Relaxed structures from a DFT study of P on Si's site next to Sn on Si's site in SiO2 (P3221)

They can include metastable forms, forms that only their symmetry keeps from distorting, and reference structures, such as a clean host or a free molecule. Many lattices were held, and may come from another functional. Learned potentials proposed many of the starting structures, and made any amorphous part.

A supercell with the defect (48 O, 1 P, 22 Si and 1 Sn atoms, net moment 1 μB), relaxed in r2SCAN:
72
Lattice="0 -8.5203 -5.416 0 8.5203 -5.416 9.8384 0 -5.416" pbc="T T T"
Si 8.848 1.967 -14.358
O 8.248 0.571 -13.782
O 6.281 -1.129 -13.324
O 8.799 3.037 -13.138
Si 7.254 -0.012 -12.65
Si 9.753 -4.292 -12.605
Si 9.723 4.242 -12.605
O 8.741 5.398 -12.058
O 8.803 -3.155 -11.984
O 6.354 1.14 -11.978
O 3.242 -0.651 -11.52
O 8.117 -0.69 -11.467
O 5.717 3.646 -11.512
Si 3.753 -2.029 -10.888
Si 6.308 2.297 -10.86
Si 8.63 6.535 -10.92
Si 8.657 -2.059 -10.817
O 5.209 -1.834 -10.262
O 8.069 -6.04 -10.235
O 2.891 2.55 -10.23
O 7.759 2.574 -10.219
O 2.715 -2.569 -9.787
O 7.558 6.047 -9.796
O 7.637 -2.615 -9.691
O 5.336 1.818 -9.652
O 0.557 1.802 -9.405
Si 6.129 6.478 -9.218
Si 1.283 -2.262 -9.083
Si 6.192 -2.296 -9.052
Si 8.733 2.003 -9.051
Si 3.875 2.057 -9.054
O 5.265 5.126 -8.806
O 8.177 0.61 -8.468
O 5.59 -3.643 -8.396
O 3.317 0.736 -8.352
O 0.852 -3.614 -8.324
O 1.389 -1.03 -8.046
O 6.285 -1.141 -7.948
O 8.837 3.098 -7.871
O 3.954 3.249 -7.89
O 3.726 -5.413 -7.801
P 4.818 4.47 -7.485
Si 2.265 0.094 -7.302
Si 7.185 0.051 -7.3
Si 4.696 -4.272 -7.197
O 6.218 1.184 -6.749
O 6.058 4.168 -6.71
O 3.831 5.389 -6.718
O 1.352 1.246 -6.647
O 3.801 -3.116 -6.507
O 1.272 -7.47 -6.37
O 3.083 -0.593 -6.11
O 8.129 -0.6 -6.14
O 0.841 -4.909 -6.015
O 0.857 3.726 -5.996
Si 3.692 -1.907 -5.44
Si 1.364 2.3 -5.414
Si 1.368 -6.256 -5.307
Sn 6.148 2.52 -5.279
O 5.166 -1.454 -4.938
O 2.848 2.466 -4.792
O 0.227 6.709 -4.797
O 0.252 -1.77 -4.721
O 0.361 1.766 -4.268
O 2.747 -2.37 -4.203
O 5.176 1.414 -3.875
Si 1.263 -2.269 -3.568
Si 3.703 1.917 -3.505
O 0.807 -3.708 -2.985
O 2.916 0.63 -2.949
O 1.236 -1.236 -2.317
Si 2.151 -0.047 -1.726

A supercell with the defect (48 O, 1 P, 22 Si and 1 Sn atoms, net moment 1 μB), relaxed in HSE06:
72
Lattice="0 -8.5203 -5.416 0 8.5203 -5.416 9.8384 0 -5.416" pbc="T T T"
Si 8.835 1.976 -14.353
O 8.245 0.583 -13.773
O 6.291 -1.124 -13.329
O 8.805 3.045 -13.137
Si 9.765 -4.292 -12.609
Si 7.259 -0.014 -12.648
Si 9.73 4.244 -12.605
O 8.819 -3.161 -11.981
O 6.357 1.125 -11.965
O 8.749 5.39 -12.046
O 3.258 -0.66 -11.541
O 8.126 -0.701 -11.479
O 5.72 3.631 -11.524
Si 3.751 -2.032 -10.89
Si 6.302 2.288 -10.86
Si 8.625 6.527 -10.916
Si 8.658 -2.066 -10.821
O 5.198 -1.836 -10.252
O 8.039 -6.03 -10.213
O 2.875 2.548 -10.218
O 7.745 2.57 -10.211
O 2.703 -2.557 -9.799
O 7.541 6.046 -9.808
O 7.627 -2.62 -9.71
O 5.322 1.819 -9.66
O 0.536 1.808 -9.41
Si 6.123 6.482 -9.216
Si 1.282 -2.256 -9.081
Si 6.194 -2.297 -9.058
Si 8.734 2.009 -9.057
Si 3.869 2.06 -9.054
O 5.265 5.135 -8.791
O 8.189 0.622 -8.459
O 5.599 -3.638 -8.392
O 0.87 -3.603 -8.311
O 3.321 0.742 -8.346
O 1.395 -1.02 -8.055
O 6.307 -1.14 -7.962
O 8.85 3.112 -7.89
O 3.959 3.251 -7.896
O 3.729 -5.395 -7.809
P 4.82 4.466 -7.48
Si 7.201 0.044 -7.304
Si 2.272 0.093 -7.304
Si 4.706 -4.27 -7.199
O 6.232 1.162 -6.739
O 6.052 4.15 -6.706
O 3.836 5.378 -6.705
O 1.364 1.242 -6.643
O 3.818 -3.12 -6.499
O 1.278 -7.492 -6.346
O 3.085 -0.606 -6.122
O 8.14 -0.612 -6.15
O 0.842 -4.929 -6.028
O 0.867 3.721 -6.007
Si 3.69 -1.911 -5.44
Si 1.365 2.299 -5.419
Si 1.36 -6.266 -5.303
Sn 6.137 2.497 -5.286
O 5.153 -1.45 -4.923
O 2.841 2.473 -4.788
O 0.21 6.703 -4.778
O 0.241 -1.769 -4.711
O 0.35 1.768 -4.286
O 2.735 -2.374 -4.216
O 5.164 1.427 -3.872
Si 1.259 -2.264 -3.57
Si 3.697 1.933 -3.503
O 0.805 -3.697 -2.98
O 2.905 0.657 -2.939
O 1.248 -1.229 -2.325
Si 2.158 -0.046 -1.725

A supercell with the defect (48 O, 1 P, 22 Si and 1 Sn atoms, net moment 1 μB), relaxed in PBEsol:
72
Lattice="0 -8.5203 -5.416 0 8.5203 -5.416 9.8384 0 -5.416" pbc="T T T"
Si 8.856 1.958 -14.36
O 8.246 0.552 -13.797
O 6.268 -1.144 -13.301
O 8.787 3.024 -13.125
Si 9.741 -4.293 -12.607
Si 7.247 -0.009 -12.647
Si 9.72 4.24 -12.606
O 8.729 5.405 -12.073
O 8.785 -3.131 -12.02
O 6.335 1.153 -11.99
O 3.231 -0.605 -11.493
O 5.728 3.676 -11.51
O 8.117 -0.663 -11.445
Si 3.746 -2.004 -10.889
Si 6.312 2.312 -10.861
Si 8.635 6.539 -10.918
Si 8.662 -2.053 -10.823
O 8.102 -6.042 -10.262
O 5.225 -1.817 -10.29
O 2.902 2.573 -10.236
O 7.779 2.586 -10.231
O 2.735 -2.569 -9.765
O 7.585 6.029 -9.772
O 7.653 -2.638 -9.691
O 5.35 1.829 -9.637
O 0.581 1.788 -9.388
Si 6.141 6.459 -9.206
Si 1.285 -2.268 -9.079
Si 6.192 -2.317 -9.072
Si 8.736 1.993 -9.049
Si 3.875 2.063 -9.046
O 5.283 5.09 -8.801
O 5.574 -3.685 -8.451
O 8.178 0.58 -8.491
O 3.315 0.721 -8.367
O 0.847 -3.643 -8.35
O 1.373 -1.048 -8.013
O 6.275 -1.178 -7.936
O 3.939 3.241 -7.853
O 3.705 -5.432 -7.777
O 8.812 3.079 -7.846
P 4.794 4.484 -7.456
Si 7.176 0.036 -7.312
Si 2.262 0.095 -7.296
Si 4.691 -4.275 -7.211
O 6.191 1.179 -6.789
O 1.339 1.257 -6.652
O 3.774 5.434 -6.75
O 6.008 4.222 -6.608
O 3.795 -3.096 -6.542
O 1.25 -7.44 -6.397
O 3.095 -0.565 -6.087
O 8.12 -0.586 -6.125
O 0.835 -4.876 -5.994
O 0.86 3.746 -5.981
Si 3.702 -1.903 -5.443
Si 1.372 2.31 -5.409
Si 1.369 -6.241 -5.306
Sn 6.165 2.486 -5.282
O 5.19 -1.462 -4.942
O 2.874 2.483 -4.806
O 0.248 6.727 -4.811
O 0.271 -1.764 -4.738
O 2.766 -2.388 -4.197
O 0.382 1.763 -4.245
O 5.195 1.402 -3.852
Si 1.27 -2.278 -3.57
Si 3.708 1.91 -3.505
O 0.809 -3.729 -3
O 2.906 0.608 -2.98
O 1.226 -1.25 -2.304
Si 2.138 -0.038 -1.73

A supercell with the defect (48 O, 1 P, 22 Si and 1 Sn atoms, net moment 1 μB), relaxed in RPBE:
72
Lattice="0 -8.5203 -5.416 0 8.5203 -5.416 9.8384 0 -5.416" pbc="T T T"
Si 8.841 1.96 -14.363
O 8.226 0.544 -13.814
O 6.258 -1.167 -13.284
O 8.767 3.025 -13.118
Si 9.735 -4.287 -12.619
Si 7.233 -0.009 -12.646
Si 9.714 4.244 -12.612
O 8.793 -3.094 -12.056
O 8.724 5.419 -12.077
O 6.306 1.153 -11.995
O 3.235 -0.575 -11.48
O 5.736 3.695 -11.516
O 8.122 -0.631 -11.433
Si 3.759 -1.981 -10.886
Si 6.305 2.318 -10.864
Si 8.648 6.544 -10.905
Si 8.676 -2.034 -10.834
O 8.094 -6.016 -10.263
O 5.247 -1.786 -10.298
O 2.895 2.586 -10.235
O 7.779 2.586 -10.236
O 2.763 -2.559 -9.746
O 7.676 -2.647 -9.698
O 7.615 6.008 -9.745
O 5.345 1.83 -9.634
O 0.57 1.78 -9.388
Si 6.156 6.436 -9.199
Si 1.299 -2.275 -9.07
Si 6.207 -2.327 -9.081
Si 8.732 1.989 -9.045
Si 3.865 2.057 -9.043
O 5.287 5.058 -8.816
O 5.575 -3.71 -8.487
O 8.188 0.561 -8.491
O 0.855 -3.675 -8.379
O 3.305 0.696 -8.384
O 1.365 -1.079 -7.967
O 6.284 -1.213 -7.916
O 3.69 -5.439 -7.764
O 8.785 3.08 -7.836
O 3.921 3.227 -7.827
P 4.788 4.483 -7.451
Si 7.178 0.022 -7.306
Si 2.263 0.087 -7.283
Si 4.69 -4.273 -7.225
O 6.17 1.161 -6.808
O 3.762 5.453 -6.757
O 3.79 -3.079 -6.573
O 1.33 1.253 -6.648
O 6.009 4.247 -6.596
O 1.226 -7.43 -6.409
O 8.123 -0.57 -6.095
O 3.124 -0.539 -6.069
O 0.827 -4.855 -5.989
O 0.867 3.759 -5.986
Si 3.718 -1.9 -5.447
Si 1.376 2.318 -5.407
Si 1.356 -6.233 -5.307
Sn 6.142 2.474 -5.283
O 5.219 -1.476 -4.951
O 0.292 -1.738 -4.752
O 2.888 2.498 -4.814
O 0.272 6.745 -4.81
O 2.78 -2.398 -4.201
O 0.39 1.77 -4.232
O 5.191 1.376 -3.828
Si 1.277 -2.279 -3.577
Si 3.702 1.903 -3.501
O 0.802 -3.739 -3.023
O 2.885 0.595 -2.997
O 1.221 -1.265 -2.291
Si 2.126 -0.035 -1.728
